Computed values

Task: estimate the PBEsol result for Co1 Cu2 Mo1 (P4mm, No. 99) (on the lattice of TiCoCu2).
Answer: mean nearest-neighbour distance 2.447 angstrom and mean distance d_avg of the 14 nearest atoms from the Mo site 2.697 angstrom

Experimentally, unstrained B (β-rhombohedral, R-3m) has a hole mass of 1.8 m_e.
Q: What does PBEsol+D3(BJ) give for α-B (-0.8% biaxial strain in the (10-10) plane)?
A: The hole effective mass (harmonic mean over directions) is 0.277 m₀.

Task: estimate the PBEsol result for C1 Hf1 N2 Ti2 (P3̄m1, No. 164) (remark: without LO-TO splitting).
Answer: top zone-centre optical mode 628 cm-1

Task: estimate the LDA result for CuAu-ordered GaP₀.₅As₀.₅ (-2% biaxial strain in the (001) plane).
Answer: mean atomic volume 21 A^3/atom